First-principles data

transition-state theory on optB88-vdW//r2SCAN+rVV10 predicts that the reaction [CHO2]* + MoCl5 → Cl* + [CHO2]MoCl4 at a full inhibitor layer of HCOOH (bound by HCOOH + OH* → CHO2* + H2O; 4.1 per nm²) on amorphous SiO2 with 4.1 OH per nm² (1.45 nm² cell, gas at 10 Pa) (remark: not checked against measurements; an unconfirmed saddle; one patch of a glass that a learned potential made; the slab has a lower form; with estimated vibrations) has a Arrhenius activation energy of the reaction from the adsorbed state (400 °C) of 1.16 eV, a log10 of the rate constant of the reaction from the adsorbed state in s⁻¹ (400 °C) of 4.5, a log10 of the reverse rate constant in s⁻¹ (400 °C) of 7.7 and a log10 of the reaction probability per collision (400 °C) of -5.8. transition-state theory on r2SCAN+rVV10 predicts that the reaction Hf(OtBu)4 → C16H35HfO4* + H* (by C-H scission; Hf(OtBu)4 = tetrakis(tert-butoxo)hafnium) at a full inhibitor layer of acetylacetone (enol) (bound by Hacac → C5H7O2* + ½ H2; 2.7 per nm²), less one molecule per cell, on bare W(110) (1.48 nm² cell, gas at 10 Pa) (remark: not checked against measurements; with estimated vibrations) has a Arrhenius activation energy of the reaction from the adsorbed state (250 °C) of 0.37 eV, a log10 of the prefactor of the reaction from the adsorbed state in s⁻¹ (250 °C) of 9.7, a log10 of the rate constant of the reaction from the adsorbed state in s⁻¹ (250 °C) of 6.1, a log10 of the reverse rate constant in s⁻¹ (250 °C) of 6.0 and a log10 of the reaction probability per collision (250 °C) of -5.4. transition-state theory on r2SCAN+rVV10 gives the reaction HfCp(NMe2)3 → C11H22HfN3* + H* (by C-H scission; HfCp(NMe2)3 = (cyclopentadienyl)tris(dimethylamido)hafnium) at a full inhibitor layer of HCOOH (bound by HCOOH → CHO2* + ½ H2; 7.6 per nm²), less one molecule per cell, on bare Ru(0001) (1.57 nm² cell, gas at 10 Pa) (remark: not checked against measurements; an unconfirmed saddle; the inhibitors move aside, over an unknown barrier; with estimated vibrations) a Arrhenius activation energy of the reaction from the adsorbed state (250 °C) of 0.78 eV, a log10 of the prefactor of the reaction from the adsorbed state in s⁻¹ (250 °C) of 8.4, a log10 of the rate constant of the reaction from the adsorbed state in s⁻¹ (250 °C) of 0.9 and a log10 of the reaction probability per collision (250 °C) of -8.9. transition-state theory on r2SCAN+rVV10 gives the reaction [C6H13S]* + Hf(NMe2)4 → NMe2* + [C6H13S]Hf(NMe2)3 (Hf(NMe2)4 = tetrakis(dimethylamido)hafnium) at a full inhibitor layer of hexanethiol (bound by HexSH → C6H13S* + ½ H2; 6.1 per nm²) on clean Cu(111) (1.48 nm² periodic slab, gas held at 10 Pa) (remark: not checked against measurements; a surface atom is drawn up, over an unknown barrier; an inhibitor lifts off the surface, over an unknown barrier; from a constrained structure, not a true saddle; with estimated vibrations) a Arrhenius activation energy of the reaction from the adsorbed state (250 °C) of 3.97 eV, a log10 of the prefactor of the reaction from the adsorbed state in s⁻¹ (250 °C) of 9.9, a log10 of the rate constant of the reaction from the adsorbed state in s⁻¹ (250 °C) of -28.3 and a log10 of the reaction probability per collision (250 °C) of -43.9.